formula; case; theory; remark; result
the reaction Ru(cymene)(chd)* + O* → Ru(cymene)* + cyclo[CH(O)CH2CH2CHCHCH]* on Ru(10-15) precovered with 5.9 O per nm²; 1.69 nm² cell, chd: 1,3-cyclohexadiene, cymene: p-cymene; r²SCAN+rVV10//rev-vdW-DF2; "the same calculation in rev-vdW-DF2 missed its lab check on clean surfaces' barriers; the layer rearranges into a higher form than its reference, and a lower one may exist; an adsorbate's ring lies on the surface, and has nearly left its metal; an adsorbed state may be short-lived; it may split as it lands; the barrier may be far too high, as the path may not begin at the reactant's lowest pose; the search may have missed a lower arrangement of the layer; a lower path, on which other bonds change too, may exist; an earlier saddle may be higher"; activation barrier from reactants adsorbed at infinite separation 2.64 eV
H2* + Cl* → HCl* + H* on Al/Sc-terminated Al3Sc(111) with a Cl precoverage of 8.6 per nm²; in-plane cell area 1.16 nm²; RPBE//rev-vdW-DF2; -; "activation barrier from reactants adsorbed at infinite separation 1.43 eV; Ea,rev (from separately adsorbed products) 0.87 eV"
reaction of adsorbed MoO(OH) with adsorbed H to give adsorbed MoO and H2O on the Si-terminated hexagonal MoSi2(10-11) surface; -; RPBE//rev-vdW-DF2; "the saddle is only one stage's, and another may be higher; the barrier may be far too high, as the path may not begin at the reactant's lowest pose; DFT didn't follow the whole path"; activation barrier from reactants adsorbed at infinite separation 1.91 eV
formation of Ta(CH3O)4(NH2)* and CH3OH* from Ta(CH3O)5(NH2)* and H* on the nitrogen-terminated (10-11) facet of ε-TaN; -; rev-vdW-DF2; this method missed its lab check; activation barrier from reactants adsorbed at infinite separation 1.98 eV
ZrF4* + AlI3* → AlFI3* + ZrF3* on the Al-terminated (110) surface of D0₂₃ ZrAl3; -; optB88-vdW//rev-vdW-DF2; "the same calculation in rev-vdW-DF2 missed its lab check; close to its periodic image, so may depend on the cell's size; further bonds break past the saddle; the top lies below the separated reactants or products"; activation barrier from reactants adsorbed at infinite separation 1.30 eV
step MoF5* + Zn* → MoF4* + ZnF* on Mo(110) with a preadsorbed Zn coverage of 14.3 nm⁻²; in-plane cell area 1.12 nm²; RPBE//rev-vdW-DF2; "the saddle has no imaginary mode on a rigid slab; the barrier may be too low, as DFT didn't follow the whole path; a lower minimum lies just before the saddle; DFT didn't follow the whole path; the top lies below the separated reactants or products"; activation barrier from reactants adsorbed at infinite separation -0.06 eV
the reaction hfac* + O* → CF3C(O)CC(CF3)O* + OH* on Rh(100); hfac: hexafluoroacetylacetonate; rev-vdW-DF2; "this method missed its lab check; the barrier may be too low, as DFT didn't follow the whole path"; activation barrier from reactants adsorbed at infinite separation 1.16 eV
reaction AlCl* + H* → Al* + HCl* on Al/Cu-terminated η2-CuAl(001) (axes b < c < a); -; optB88-vdW//rev-vdW-DF2; the same calculation in rev-vdW-DF2 missed its lab check; activation barrier from reactants adsorbed at infinite separation 1.92 eV
reaction Ir(C2H4)2(Cp)* + H* → Ir(C2H4)2* + CpH* on Ir(100); -; RPBE//rev-vdW-DF2; only an estimate, as no saddle converged; activation barrier from reactants adsorbed at infinite separation 0.41 eV
*H2O + *I → *HI + *OH on ScSi(010) (Sc/Si-terminated, cell axes c < a < b); -; RPBE//rev-vdW-DF2; -; activation barrier from reactants adsorbed at infinite separation 1.27 eV
surface step TiCl2* + H* → TiCl* + HCl* on the Si/Ti-terminated (0001) face of Ti5Si3; -; rev-vdW-DF2; "this method missed its lab check; the program warned about an electronic state; the path's real top is probably higher; probably too high; only an estimate, as no saddle converged"; activation barrier from reactants adsorbed at infinite separation 3.67 eV
reaction MoF5* + SiI3* → MoF4* + SiFI3* on the Si-terminated Mo5Si3(110) surface; -; RPBE//rev-vdW-DF2; -; activation barrier from reactants adsorbed at infinite separation 0.64 eV
Al(C2H5)3* + RuF5* → Al(C2H5)3F* + RuF4* on RuAl(110) (Al/Ru termination); -; RPBE//rev-vdW-DF2; further bonds break past the saddle; activation barrier from reactants adsorbed at infinite separation 0.62 eV
the reaction TiCpCl3* + H* → TiCl3* + CpH* on Al-terminated Al3Ti(110) precovered with 17.1 H per nm²; 1.4 nm² cell; rev-vdW-DF2; "this method missed its lab check on clean surfaces' barriers; the layer rearranges into a higher form than its reference, and a lower one may exist; the barrier may be too high, as the path starts above the reactants' lowest state; the search may have missed a lower arrangement of the layer; a lower path, on which other bonds change too, may exist; the path may rise further; only an estimate, as no saddle converged"; activation barrier from reactants adsorbed at infinite separation 3.44 eV
step in which adsorbed CH3OH and adsorbed F react to give adsorbed CH3O and adsorbed HF on Pt(111); -; rev-vdW-DF2; "this method missed its lab check; a lower minimum lies just before the saddle; the top lies below the separated reactants or products"; activation barrier from reactants adsorbed at infinite separation 0.00 eV
the reaction H2* + I* → HI* + H* on Al/Cu-terminated θ-CuAl2(101); -; optB88-vdW//rev-vdW-DF2; the same calculation in rev-vdW-DF2 missed its lab check; activation barrier from reactants adsorbed at infinite separation 1.35 eV
reaction Mo(Cp)* + H* → Mo* + CpH* on Mo/N-terminated β-Mo2N(001); -; optB88-vdW//rev-vdW-DF2; "the same calculation in rev-vdW-DF2 missed its lab check; a lower minimum lies just before the saddle; only an estimate, as no saddle converged"; activation barrier from reactants adsorbed at infinite separation 1.68 eV
surface reaction NbI5* + H* ⟶ NbI4* + HI* over Si-terminated NbSi2(10-12) with 9.8 nm⁻² of preadsorbed H; in-plane cell area 1.53 nm²; optB88-vdW//rev-vdW-DF2; "the same calculation in rev-vdW-DF2 missed its lab check on clean surfaces' barriers; the surface itself rearranges; the layer rearranges into a higher form than its reference, and a lower one may exist; the barrier may be too high, as the path starts above the reactants' lowest state"; activation barrier from reactants adsorbed at infinite separation 1.83 eV
surface reaction Zn(C2H5)2F(ads) + WOF3(ads) → WO(C2H5)F3(ads) + Zn(C2H5)F(ads) on W(110); -; rev-vdW-DF2; "this method missed its lab check; an adsorbate has partly split; the path's real top is probably higher; only an estimate, as no saddle converged"; activation barrier from reactants adsorbed at infinite separation 0.86 eV
surface reaction MoBr4* + H* ⟶ MoBr3* + HBr* over Si-terminated Mo3Si(110) with 14.8 nm⁻² of preadsorbed H; in-plane cell area 1.35 nm²; r²SCAN+rVV10//rev-vdW-DF2; "the same calculation in rev-vdW-DF2 missed its lab check on clean surfaces' barriers; the layer rearranges into a higher form than its reference, and a lower one may exist; an adsorbed state may be short-lived; the barrier may be too high, as the path starts above the reactants' lowest state"; activation barrier from reactants adsorbed at infinite separation 2.19 eV
reaction Al(CH3CH(CH2)CH3)2* + Ni(tmeda)Cl2* → Al(CH3CH(CH2)CH3)2Cl* + Ni(tmeda)Cl* on Al-terminated NiAl(100); tmeda: tetramethylethylenediamine; r²SCAN+rVV10//rev-vdW-DF2; "the same calculation in rev-vdW-DF2 missed its lab check; the saddle has no imaginary mode on a rigid slab; the barrier may be far too high, as the path may not begin at the reactant's lowest pose"; activation barrier from reactants adsorbed at infinite separation 1.20 eV
SiF* + H* → HF* + Si* on an Co/Si-terminated CoSi2(110) slab; -; RPBE//rev-vdW-DF2; -; activation barrier from reactants adsorbed at infinite separation 2.31 eV
Langmuir–Hinshelwood step acac(a) + H2O(a) → Hacac(a) + OH(a) over Cu(111); Hacac: acetylacetone (enol), acac: acetylacetonate; optB88-vdW//rev-vdW-DF2; "the same calculation in rev-vdW-DF2 missed its lab check; a lower minimum lies just before the saddle"; activation barrier from reactants adsorbed at infinite separation 0.06 eV
reaction Si3H8* + F* → SiH3SiH2SiH2* + HF* on Si-terminated IrSi(011) (axes b < a < c) precovered with 5.1 F per nm²; in-plane cell area 1.57 nm²; optB88-vdW//rev-vdW-DF2; "the same calculation in rev-vdW-DF2 missed its lab check on clean surfaces' barriers; an adsorbed state may be short-lived; it may split as it lands; the surface itself rearranges; the layer rearranges into a higher form than its reference, and a lower one may exist; the barrier may be too high, as the path starts above the reactants' lowest state; only an estimate, as no saddle converged; further bonds break past the saddle"; activation barrier from reactants adsorbed at infinite separation 1.54 eV